r²SCAN+U predicts that O4 Ti2 V1 in Fdd2 has a zz component of the Ti electric-field-gradient tensor in its principal axis system of 3.01 ×10²¹ V/m², an EFG asymmetry parameter η at the Ti site of 0.89, an abs(CQ) for Ti of 18.0 MHz, a highest nuclear quadrupole resonance frequency of titanium of 3.53 MHz, a zz component of the V electric-field-gradient tensor in its principal axis system of -1.23 ×10²¹ V/m² and an EFG asymmetry parameter η at the V site of 0.06.

r²SCAN+U predicts that Ca3 La1 O12 Ti4 in Pm has a μ0M of 0.051 T and a P(EF) of 97 %.

r2SCAN meta-GGA gives Ag4 Mg2 Sr1 Zn1 in R-3m a mean Bader charge on strontium atoms of 1.39 e, a mean Bader charge on magnesium atoms of 1.46 e, a mean Bader charge on silver atoms of -1.11 e and a mean Bader charge on zinc atoms of 0.12 e.

r2SCAN meta-GGA gives strontium dodecahydro-closo-dodecaborate in P31c a number of electrons in occupied 2p states per B atom of 2.4, a mean energy of the filled boron 2p states measured from the valence band edge of -2.35 eV, a number of electrons in occupied 1s states per H atom of 1.0 and a mean energy of the filled hydrogen 1s states measured from the valence band edge of -2.48 eV.

r2SCAN meta-GGA gives Au1 Cu1 Zn3 in P21/m a reflectance (λ = 450 nm) of 68 %, a reflectance (λ = 550 nm) of 66 %, a reflectance (λ = 633 nm) of 66 % and a reflectance (λ = 650 nm) of 67 %.

r2SCAN meta-GGA predicts that Ga9 In2 Sn1 in P4/mmm has an electronic density of states at the Fermi level N(EF) of 0.39 per eV per atom.

r²SCAN+rVV10 predicts that O3 Ru1 Tl1 in R-3 has a zz component of the O electric-field-gradient tensor in its principal axis system of -4.89 ×10²¹ V/m², an EFG asymmetry parameter η at the O site of 0.27, an abs(CQ) for O of 3.03 MHz and a highest nuclear quadrupole resonance frequency of oxygen of 0.896 MHz.

r2SCAN meta-GGA predicts that Cu3 Pt2 Zn1 in P21/m has a Fermi-level density of states g(EF) in the presence of SOC of 0.33 per eV per atom and a cohesive energy with SOC of 4.16 eV/atom.

r2SCAN meta-GGA gives Fe2Sc3B2N3 in I4/mmm a zz component of the Fe electric-field-gradient tensor in its principal axis system of -0.15 ×10²¹ V/m², an EFG asymmetry parameter η at the Fe site of 0.00, a zz component of the B electric-field-gradient tensor in its principal axis system of -1.18 ×10²¹ V/m², an EFG asymmetry parameter η at the B site of 0.00, an abs(CQ) for B of 1.16 MHz and a highest nuclear quadrupole resonance frequency of boron of 0.581 MHz.

r2SCAN meta-GGA gives Na3 O8 Pd1 Rh3 in R-3m an E above hull of 14 meV atom⁻¹, an E_coh of 4.30 eV/atom and a calculated density of 5.91 g/cc.

r²SCAN+rVV10 gives (NH4)2Nd2(CO3)(C2O4)3·2H2O in P-1 a Pugh's ratio B/G of 2.26, a speed of longitudinal sound waves of 4.63 km/s, a transverse sound velocity of 2.44 km/s, a vm of 2.73 km/s, a Debye temp. of 379 K and a κ_min of 1.1 W/(m·K).

r2SCAN meta-GGA gives LaNi12B6 in Cmc21 a mean Bader charge on lanthanum atoms of 1.68 e, a mean Bader charge on nickel atoms of 0.01 e and a mean Bader charge on boron atoms of -0.29 e.